{"compound": "S2W", "system": "2D slab, in-plane strain ε_xx = ε_yy = -2%", "method": "GGA-PBE", "CBM depth below vacuum [eV]": 3.7}
{"compound": "cubic Mg2Pb (1 1 1) surface", "space_group": "Fm-3m, no. 225", "system": "15.9 Å slab", "method": "r²SCAN", "IP [eV]": 3.3}
{"compound": "rhombohedral GeIn2Te4", "space_group": "R-3m, no. 166", "system": "2D slab, 2 monolayers", "method": "r2SCAN+rVV10", "avg. NN distance r_NN [angstrom]": 2.905, "distance between the outermost atomic planes [angstrom]": 23.94, "average interlayer spacing [angstrom]": 13.60}
{"compound": "chalcopyrite BeSnAs2", "space_group": "I-42d", "system": "(110) surface, 15.8 Å film", "method": "PBEsol+D3(BJ)", "CBM depth below vacuum [eV]": 4.6}
{"compound": "monoclinic Bi2S3Sb2Se3", "space_group": "Cm, no. 8", "method": "PBE+D3(BJ)", "enthalpy of formation [eV atom⁻¹]": -0.4}
{"compound": "1T-NiTe2", "space_group": "P-3m1", "system": "neutral Ni vacancy, 27-atom cell", "method": "LAK", "N(E) within ~0.4 eV of E_F [states/eV per atom]": 0.514}
{"compound": "monoclinic PbS2Zn (0 1 0) surface", "space_group": "Cm, no. 8", "system": "7.5 Å slab", "method": "r²SCAN", "remark": "doubtful: the cells may differ in a second way, such as a distortion that only some of them made, so their differences needn't come from the stated change", "CBM depth below vacuum [eV]": 3.1}
{"compound": "rhombohedral Bi2GeTe4", "space_group": "R3m, no. 160", "system": "2D slab, 1-layer slab", "method": "LDA", "remark": "doubtful", "IP [eV]": 4.8}
{"compound": "trigonal CoFeNi (11-20) surface", "space_group": "P3m1, no. 156", "system": "4.9 Å slab", "method": "r²SCAN", "total magnetic moment per atom [μB per atom]": 1.9}
{"compound": "orthorhombic GeO4Ti (0 1 0) surface", "space_group": "Cmmm, no. 65", "system": "12.9 Å slab", "method": "GGA-PBEsol", "CBM depth below vacuum [eV]": 6.4}
{"compound": "SnS2", "space_group": "I41/amd", "system": "Cl substituting for S, 1 in 16", "measured": "undoped SnS2 (berndtite, P-3m1): band gap = 2.1 eV", "method": "GGA-PBEsol", "calculated largest eigenvalue gap in the neighborhood of the Fermi level [eV]": 0.931, "calculated energy of the lowest unoccupied state relative to the highest occupied state [eV]": 0.000}
{"compound": "SiO2", "space_group": "C2", "measured": "SiO2 (amorphous, fused silica): band gap = 9.0 eV (298 K)", "method": "PBE0", "calculated largest eigenvalue gap in the neighborhood of the Fermi level [eV]": 8.280, "calculated energy of the lowest unoccupied state relative to the highest occupied state [eV]": 8.280}